DFT results

[r2SCAN meta-GGA] Ta5BaO8 [P4/m, No. 83], neutral V(Ta) (4-fold site), supercell size: 28 atoms: mean outward shift of the defect site's first shell of neighbours = -0.013 Å, largest shift of a host atom = 0.087 Å
[r2SCAN meta-GGA] Sn2GeSi5 [Cmm2], neutral Si-on-Ge antisite, 32-atom cell: mean outward shift of the defect site's first shell of neighbours = -0.035 Å, largest shift of a host atom = 0.036 Å
[r2SCAN meta-GGA] Zn5Ni3La2 [P-4m2, No. 115], neutral V(Ni) (5-fold site), supercell size: 30 atoms: mean outward shift of the defect site's first shell of neighbours = -0.081 Å, largest shift of a host atom = 0.364 Å
[r2SCAN meta-GGA] Ag7Rh [Fm-3m, No. 225], neutral V(Rh), supercell size: 32 atoms: mean outward shift of the defect site's first shell of neighbours = -0.002 Å, largest shift of a host atom = 0.003 Å